Formula, Case, Method, Remark, Result
"amorphous SiO2 with 4.1 OH per nm², carrying the product of O-H* + Mo(C6H6)2 → O-Mo(C6H6)(C6H6·H)*", "reaction Mo(C6H6)(C6H6·H)* + H2 → MoH(C6H6)(C6H6·H)* + H* (with that H on an atom that held the fragment, and then MoC12H14 leaves to the gas), 1.45 nm² cell", r²SCAN+rVV10, not checked against measurements; one patch of a glass that a learned potential made; the precursor's own reaction is doubtful; the slab has a lower form, "reaction energy to the adsorbed products, relative to the separated reactants -0.12 eV; energy of the separated products relative to the separated reactants 1.17 eV; ΔE_des (gaseous product) 1.28 eV"
surface reaction Cp(ads) → CHCHCHCHCH(ads) on Mo(110), -, RPBE//rev-vdW-DF2, not checked against measurements, reaction energy at infinite separation of the adsorbed species -0.46 eV
"monolayer MoS2, with one top S in 16 missing", "etch step CCl4(g) → CCl3 (near the surface, with no covalent bond to it) + Cl (on 3 Mo) (CCl4 breaking its C-Cl bond), periodic surface cell, 1.40 nm² in area", r²SCAN+rVV10, not checked against measurements; the path was followed in a higher electronic state, reaction energy with the separated reactants as the zero of energy -0.84 eV
CCCC* → CCC* + C* on Al-terminated RuAl(100), -, rev-vdW-DF2, not checked against measurements, reaction energy at infinite separation of the adsorbed species 1.13 eV
reaction Ni(iPr-amd)* + H* → Ni* + HiPr-amd* on Ni-terminated δ-Ni2Si(100) (axes b < a < c), "HiPr-amd: N,N'-diisopropylacetamidine, iPr-amd: N,N'-diisopropylacetamidinate", optB88-vdW//rev-vdW-DF2, this method puts whole depositions too far uphill, reaction energy at infinite separation of the adsorbed species -0.04 eV
surface step CH2CHCH* + O* → CH2CHC* + OH* on the (111) face of iridium, -, optB88-vdW//rev-vdW-DF2, not checked against measurements, reaction energy at infinite separation of the adsorbed species 0.09 eV
a-Si3N4 with 4.3 NH2/nm² and 4.3 NH/nm², "reaction N-H* + HfCp(NMe2)3 → N-Hf(C5H5)(NMe2)2* + HNMe2 (HfCp(NMe2)3 = (cyclopentadienyl)tris(dimethylamido)hafnium) at a full inhibitor layer of hexafluoroacetylacetone (enol) (bound by Hhfac + NH2* → C5HO2F6* + NH3; 1.7 per nm²), 1.16 nm² of surface per supercell", r²SCAN+rVV10, not checked against measurements; a spectator ligand has slipped on or left its metal; its edge-sharing tetrahedra may be unusually reactive; one patch of a glass that a learned potential made; the slab has a lower form, "reaction energy to the adsorbed products, relative to the separated reactants 1.16 eV"
amorphous Al2O3 with 7.2 OH per nm², "reaction O-H* + Mo(NtBu)2(NMe2)2 → O-Mo(NtBu)2(NMe2)* + HNMe2 (Mo(NtBu)2(NMe2)2 = bis(tert-butylimido)bis(dimethylamido)molybdenum) at a full inhibitor layer of ethanol (bound by EtOH + OH* → C2H5O* + H2O; 5.4 per nm²), less one molecule per cell,, 1.11 nm² cell", optB88-vdW//r²SCAN+rVV10, not checked against measurements; one patch of a glass that a learned potential made; the slab has a lower form, "reaction energy to the adsorbed products, relative to the separated reactants 0.09 eV; energy of the separated products relative to the separated reactants 0.63 eV"
H/Si(100)-(2×1) at one H per dimer atom, "reaction SiH3(NSi2H6) → SiH3* + NSi2H6* (opening one of the surface's Si-Si bonds), 1.18 nm² of surface per supercell", ωB97M-V//r²SCAN+rVV10, not checked against measurements, "reaction energy to the adsorbed products, relative to the separated reactants -0.25 eV"
Ir(PF3)4* → Ir(PF3)3* + PF3* over the Si-terminated (011) facet of IrSi (b < a < c), -, rev-vdW-DF2, this method puts whole depositions too far uphill, reaction energy at infinite separation of the adsorbed species -1.78 eV
H-covered Si0.25Ge0.75(001)-2×1, "reaction H* + H* → H2(g) (recombinative desorption) at the two atoms of one dimer (Si-H and Si-H), slab model with a 2.51 nm² lateral cell", HSE06-D3(BJ)//r²SCAN+rVV10, not checked against measurements; one random arrangement of the alloy, "net reaction energy to the desorbed, separated products 2.13 eV; E_rxn, adsorbed final state, no desorption 2.06 eV; desorption energy of the volatile product 0.07 eV"
reaction RhCp(CO)2* + H* → Rh(CO)2* + CpH* on Rh(211), -, RPBE//rev-vdW-DF2, this method puts whole depositions too far uphill; a bond is so stretched that an adsorbate may be little more than its pieces, reaction energy at infinite separation of the adsorbed species -0.11 eV
elementary step cyclo[C(CH2)CCCCHCH]* + O* -> cyclo[C(CH)CCCCHCH]* + OH* on the Ru(10-15) surface, -, RPBE//rev-vdW-DF2, not checked against measurements, reaction energy at infinite separation of the adsorbed species 0.55 eV
"GaN (10-10) surface, NH2:Ga = 1:1 and H:N = 1:1 in the top layer, NH2 on Ga and H on N", "reaction N-GaMe2* + H → N-GaMe* + CH4 (ligand's removal by a hydrogen atom; following N-H* + GaMe3 → N-GaMe2* + CH4; the grafted Ga is bonded to one N and one NH2 of the surface), slab model with a 0.99 nm² lateral cell", RPBE//r²SCAN+rVV10, not checked against measurements, "overall reaction energy, from separated reactants to separated products -2.10 eV; best-site reaction energy including product desorption, from separated reactants to separated products (best of the sites found) -2.12 eV; pre-desorption reaction energy, from separated reactants to adsorbed products -1.88 eV; desorption energy of the volatile product -0.23 eV"
"H atom transfer from adsorbed CH3C(CH2)N to the Si-terminated NiSi2(111) surface, leaving CH2C(CH2)N*", -, rev-vdW-DF2, not checked against measurements, reaction energy at infinite separation of the adsorbed species 0.03 eV
"hydrogenated amorphous silicon carbonitride (a-SiCN:H, 39 at.% H, Si36N22C28H54 cell)", "reaction Si-H + H2 → Si-H + H2 of one molecule with one Si-H bond, at a representative 1.48 Å Si–H bond, with the attacked Si coordinated by 1 H, 1 N and 2 C, and the leaving H by 1 Si", rev-vdW-DF2 on r²SCAN+rVV10 geometries, "the same calculation in r2SCAN+rVV10 missed its lab check on reaction energies; the glass is a bond-switching model; an exchange, so it measures only a rearrangement of the glass", overall reaction energy from the separated molecule and glass to the reacted glass and gaseous by-product (negative if exothermic) 0.00 eV